First-principles data

Compound; Case; Functional; Remark; Energy of the transition state relative to the gas-phase reactant [eV]
reaction Ru(C2H5)Cp(CO)2* → Ru(cyclo[CCHCHCHCH])(C2H5)(CO)2* + H* on Ru(0001) precovered with 5.0 C2H5 per nm²; lateral cell area: 1.59 nm²; RPBE//rev-vdW-DF2; "the layer rearranges into a higher form than its reference, and a lower one may exist; the search may have missed a lower arrangement of the layer"; 3.45
the reaction HCl* → Cl* + H* on Mo(110) precovered with 5.3 Cl per nm²; 1.12 nm² cell; optB88-vdW//rev-vdW-DF2; "the same calculation in rev-vdW-DF2 missed its lab check on clean surfaces' barriers; any barrier to entering the layer is left out; the saddle is mainly another motion than the bond's breaking"; -0.11